Computed values

compound  space group  case  method  cell volume per atom [Å^3/atom]
Ba$_{2}$HfZrO$_{6}$  Fm$\bar{3}$m  at 10 GPa  DFT-r2SCAN  13.9
Ta8AlGaGe2  P422  -2.4% biaxial strain in the (001) plane  DFT-r2SCAN  16.4